Calculated properties

Q: What does r²SCAN give for tetragonal Sc2MgIr4Al in No. 123?
A: The avg. Bader charge (Sc) is 1.62 e, the avg. Bader charge (Mg) is 1.62 e, the avg. Bader charge (Ir) is -1.73 e and the avg. Bader charge (Al) is 2.07 e.

Task: estimate the r²SCAN result for orthorhombic Sc4GeCBi in No. 63.
Answer: C 2p orbital occupancy per atom 3.5, centre of gravity of the occupied C 2p states with respect to the Fermi energy -3.21 eV, Bi 6s orbital occupancy per atom 1.6, centre of gravity of the occupied Bi 6s states with respect to the Fermi energy -11.92 eV, Bi 6p orbital occupancy per atom 4.0 and centre of gravity of the occupied Bi 6p states with respect to the Fermi energy -3.43 eV

Task: estimate the r2SCAN+rVV10 shifted to the HSE06 gap result for monoclinic Tl4Sb2S5 in No. 8.
Answer: refractive index at 589 nm normal to the bc plane 3.34, RI at 589 nm (along b) 3.47 and index of refraction along c at a wavelength of 589 nm 3.57

Task: estimate the r²SCAN result for hexagonal Sc2SbSe in No. 187.
Answer: σ_abs/V for a small spherical nanoparticle in water at λ = 400–700 nm 15 μm²/μm³ and σ_abs/V for a small spherical nanoparticle in water at λ = 700–1350 nm 8.1 μm²/μm³

Task: estimate the r²SCAN result for Sc2Fe3Si in R-3m.
Answer: electric field gradient (EFG) V_zz at silicon nuclei -1.69 ×10²¹ V/m² and asymmetry parameter η of the Si EFG tensor 0.00

Q: What does r²SCAN give for orthorhombic La2IrPdSi4 in No. 38?
A: The Fermi-level density of states g(E_F) in the presence of SOC is 0.43 per eV per atom.

Task: estimate the r²SCAN result for La2PtGa8 in P4/mmm.
Answer: shortest Pt–Ga bond length 2.60 Å, smallest gallium–gallium separation d_min 2.72 Å and shortest La–Ga bond length 3.09 Å

Task: estimate the r²SCAN result for Gd2Zn(SO4)2(TeO3)2 in P-1.
Answer: Gd local moment 6.87 Bohr magnetons